compound; system; functional; remark; result
clean W(110) surface; "reaction MoCl5 → MoCl4* + Cl* at a full inhibitor layer of HCOOH (bound by HCOOH → CHO2* + ½ H2; 7.4 per nm²), 1.48 nm² cell"; optB88-vdW//r2SCAN+rVV10; "not checked against measurements; from a constrained structure, not a true saddle; the inhibitors move aside, over an unknown barrier; the top may be a constrained point on the way into the layer"; "transition-state energy relative to the separated reactants -0.61 eV; transition-state energy difference between the inhibited and uninhibited surfaces (inhibited − uninhibited, each at its best site) 5.39 eV"
amorphous SiO2 with 4.1 OH/nm²; reaction O-H* + HfCp(OMe)3 → O-Hf(OMe)3* + CpH (HfCp(OMe)3 = (cyclopentadienyl)trimethoxohafnium), 1.45 nm² cell; optB88-vdW//r2SCAN+rVV10; "r2SCAN+rVV10 missed its lab check on barriers; one patch of a glass that a learned potential made; the reference surface relaxed to a lower form; the slab has a lower form"; transition-state energy relative to the separated reactants -0.44 eV
clean Ru(0001) surface; "reaction [C2H3O2]* + AlMe3 → Me* + [C2H3O2]AlMe2* (AlMe3 = trimethylaluminium) at a full inhibitor layer of acetic acid (bound by AcOH → C2H3O2* + ½ H2; 7.6 per nm²), less one molecule per cell,, 1.57 nm² cell"; rev-vdW-DF2//r2SCAN+rVV10; "not checked against measurements; a higher saddle may lie on the way; an unconfirmed saddle"; "transition-state energy relative to the separated reactants 0.26 eV; activation barrier from the adsorbed state 0.80 eV"
amorphous HfO2 with 6.7 OH/nm²; "reaction O-H* + HfCp2Cl2 → O-Hf(C5H5)Cl2* + CpH (HfCp2Cl2 = dichlorobis(cyclopentadienyl)hafnium) at a full inhibitor layer of butanethiol (bound by BuSH + OH* → C4H9S* + H2O; 3.3 per nm²), 1.19 nm² cell"; ωB97M-V//r2SCAN+rVV10; "not checked against measurements; a surface atom is drawn up, over an unknown barrier; from a constrained structure, not a true saddle; one patch of a glass that a learned potential made"; "transition-state energy relative to the separated reactants 1.51 eV; activation barrier from the adsorbed state 2.48 eV; transition-state energy difference between the inhibited and uninhibited surfaces (inhibited − uninhibited, each at its best site) 2.17 eV"
amorphous Al2O3 with 7.2 OH/nm²; "reaction O-H* + Ru(tmm)(CO)3 → O-Ru(CO)3(tmm·H)* (Ru(tmm)(CO)3 = tricarbonyl(trimethylenemethane)ruthenium) at a full inhibitor layer of acetic acid (bound by AcOH + OH* → C2H3O2* + H2O; 5.4 per nm²), less one molecule per cell,, 1.11 nm² cell"; HSE06-D3(BJ)//r2SCAN+rVV10; "not checked against measurements; one patch of a glass that a learned potential made; the reference layer relaxed to a lower form; the slab has a lower form"; "transition-state energy relative to the separated reactants 1.39 eV; activation barrier from the adsorbed state 2.00 eV; transition-state energy difference between the inhibited and uninhibited surfaces (inhibited − uninhibited, each at its best site) 0.74 eV; reaction energy to the adsorbed products, relative to the separated reactants 0.96 eV"
Cu2O(100) with 5.6×10¹⁴ cm⁻² bridging OH (copper native oxide model); "reaction [C6H6N]* + Ru(EtCp)2 → EtCp* + [C6H6N]Ru(EtCp) (Ru(EtCp)2 = bis(ethylcyclopentadienyl)ruthenium) at a full inhibitor layer of aniline (bound by aniline + OH* → C6H6N* + H2O; 4.2 per nm²), less one molecule per cell,, 1.43 nm² cell"; HSE06-D3(BJ)//r2SCAN+rVV10; "not checked against measurements; a surface atom is drawn up, over an unknown barrier; from a constrained structure, not a true saddle"; "transition-state energy relative to the separated reactants 4.51 eV; activation barrier from the adsorbed state 5.36 eV"
clean Cu(111) surface; "reaction Hf(NMe2)4 → C8H23HfN4* + H* (by C-H scission; Hf(NMe2)4 = tetrakis(dimethylamido)hafnium) at a full inhibitor layer of benzotriazole (bound by benzotriazole → C6H4N3* + ½ H2; 4.7 per nm²), less one molecule per cell,, 1.48 nm² cell"; rev-vdW-DF2//r2SCAN+rVV10; "not checked against measurements; the inhibitors move aside, over an unknown barrier"; "transition-state energy relative to the separated reactants 1.04 eV; activation barrier from the adsorbed state 1.57 eV; reaction energy to the adsorbed products, relative to the separated reactants -0.14 eV"
bare (100) face of TiN; "reaction [C6H6N]* + Mo(C6H6)2 → [C6H6N]Mo(C6H6)* + C6H6 at a full inhibitor layer of aniline (bound by aniline → C6H6N* + ½ H2; 4.5 per nm²), 1.78 nm² cell"; optB88-vdW//r2SCAN+rVV10; "not checked against measurements; a structure isn't fully relaxed; from a constrained structure, not a true saddle"; "transition-state energy relative to the separated reactants 5.11 eV; activation barrier from the adsorbed state 5.84 eV"